## B on Si's site with added H near the interface of SiO2 on Si(001), 3.7 Å into the Si from interface 1
HISS results
remark: one site in one model; one charge is only metastable; the passivant doesn't stay bonded at the defect; its depth differs with its charge; the same calculation in HSE06 missed its lab check
E(0/-1) − EV, with EV of Si: 1.58 eV
E(-1/-2) − EV, with EV of Si: 1.82 eV